DFT results

| compound | system | method | remark | result |
|---|---|---|---|---|
| freestanding (001)-oriented monoclinic ZrO2 (P21/c) thin film with a thickness of 6 cation layers | p(2×1), clean surfaces, 2 substitutional La at Zr sites with 1 O vacancy per 54 Å² cell, dopants in the middle of the film | LDA on r²SCAN+rVV10 geometries | not checked against measurements; the doped film is only metastable | solution energy (taking up hexagonal La2O3 and giving off monoclinic ZrO2) 0.301 eV per La; magnitude of the change on doping in the vacuum-level step 0.33 eV |
| freestanding (111)-oriented monoclinic HfO2 (P21/c) thin film with a thickness of 6 cation layers | bare, La_Hf and H_i co-doping, 1 and 1 per 49 Å² cell, dopants in the subsurface cation layer | LDA on r²SCAN+rVV10 geometries | not checked against measurements | solution energy (taking up hexagonal La2O3 and H2O and giving off monoclinic HfO2) -0.286 eV per La; change on doping in the vacuum-level step (face near the dopants minus far face) -0.26 eV |
| freestanding (111)-oriented monoclinic Hf0.5Zr0.5O2 (P21/c) thin film with a thickness of 6 cation layers | Hf and Zr in alternate planes, bare, doped with 1 La for Hf and 1 interstitial H per 49 Å² cell, dopants in the middle layers | r²SCAN on r²SCAN+rVV10 geometries | not checked against measurements | solution energy (taking up hexagonal La2O3 and H2O and giving off monoclinic HfO2) 0.906 eV per La; magnitude of the change on doping in the vacuum-level step 0.06 eV |